Crystal	Space group	System	Method	Calculated band-gap energy [eV]
NaO	P63/mmc	-	HSE06@PBE	3.89
Ag2Li2TiS4	I-42m	under uniaxial strain of -1% in the [001] direction	hybrid DFT (HSE06)	2.92
L12-ordered CoPt3	-	under uniaxial strain of +0.5% in the [001] direction	WC	0.00
Rb2InBiCl6	R3	-	hybrid DFT (HSE06)	2.98
Zr2HfCu3	P4/mmm	-	DFT (r2SCAN)	0.00
BeIn2SiN4	I-42m	-	MS1	1.54
Pb2GeSiP4	I-4	keeping the Hg2GeSiP4 lattice	hybrid DFT (HSE06)	0.00
MgHgCdSe3	P3m1	-	DFT-PBEsol	0.22